InGa2As2Sb (space group Imm2) by PBEsol -> lowest optical phonon at the zone centre (negative if imaginary) 45.17 cm⁻¹
Rh6NiAl5 (space group Cmmm) by SevenNet-l3i5 (machine-learned potential) -> lowest optical phonon at the zone centre (negative if imaginary) 97.92 cm⁻¹
PtPd2Cu (space group Cmcm) by PBEsol -> lowest optical phonon at the zone centre (negative if imaginary) 78.61 cm⁻¹
CdHg4SSe4 (space group I-4m2) by PET-OMat-S (machine-learned potential) -> lowest optical phonon at the zone centre (negative if imaginary) 22.28 cm⁻¹
SnGe8C (space group R3m) by PBEsol -> lowest optical phonon at the zone centre (negative if imaginary) 38.73 cm⁻¹
Zr4AuIn3 (space group P4/mmm) by PBEsol -> lowest optical phonon at the zone centre (negative if imaginary) 54.13 cm⁻¹
InGeTe3 (space group P21/m) by MACE-MPA-0 (machine-learned potential) (remark: doubtful: it relaxed to a cell whose proportions differ from the given one's by over 8%) -> lowest optical phonon at the zone centre (negative if imaginary) 13.19 cm⁻¹
CaPd4In2 (space group I4/mcm) by PBEsol -> lowest optical phonon at the zone centre (negative if imaginary) 56.26 cm⁻¹
Mn2Pt5Zn (space group Pbam) by PBEsol -> lowest optical phonon at the zone centre (negative if imaginary) 48.95 cm⁻¹
V10Co (space group C2/m) by MEAM (force field) -> lowest optical phonon at the zone centre (negative if imaginary) 127.3 cm⁻¹
V2Ni3 (space group Cmcm) by PBEsol -> lowest optical phonon at the zone centre (negative if imaginary) 145.8 cm⁻¹
Mn3Ni (space group I4/mmm) by PET-OMat-S (machine-learned potential) -> lowest optical phonon at the zone centre (negative if imaginary) 195.7 cm⁻¹